At the PBEsol on r²SCAN geometries level, the (111) intrinsic stacking fault in SiC (F-43m) (biaxially compressed by 2% in the plane) shows a step in an electron's potential energy across the fault (going towards the cation face) of 0.205 eV.